First-principles data

α-oxygen (-1% uniaxial strain parallel to [010]) was studied in HSE06+D3, where its max. atomic spin moment m<sub>s</sub> equals 0.831 Bohr magnetons, its energy difference ΔE with respect to the unstrained lattice equals 0.243 meV atom⁻¹ and its applied uniaxial stress (σ > 0 for tension) equals -0.058 GPa. V<sub>3</sub>Se<sub>2</sub>Te<sub>4</sub> in P-6m2, hexagonal was studied in DFT-HSE06, where its max. atomic spin moment m<sub>s</sub> equals 1.473 Bohr magnetons. Within AK13, SrCaFeN<sub>2</sub> in C2/m, monoclinic ([100] axis strained by -2.25%, remaining dimensions unchanged) is found to have a max. atomic spin moment m<sub>s</sub> of 3.029 Bohr magnetons. CdMnTe2 in Cm was studied in DFT (LDA), where its max. atomic spin moment m<sub>s</sub> equals 4.639 Bohr magnetons.